crystal, space group, case, functional, electron affinity [eV]
MgFe₂O₄(001) slab, Cmcm, "MgO termination above O, from the bulk band edges", r2SCAN+U, 4.64
CdBeS₂(100) slab, Pmc2₁, "BeS termination above CdS, from the bulk band edges", r²SCAN, 3.70
BiRuO₄(301) slab, C2/c, "BiRuO₄ termination above BiRuO₄, from the bulk band edges", HSE, 5.73
SrCu₂(BO₃)₂(103) slab, I4̄2m, "SrCu2(BO3)2 termination above O, from the bulk band edges", r²SCAN, 3.12